W2Cr (Cmcm) was studied in DFT-PBEsol, where its cell volume per atom equals 14.3 Å³ per atom. Sn2AgAu3In2Bi2 (P3m1) was studied in DFT-PBEsol, where its cell volume per atom equals 27.5 Å³ per atom.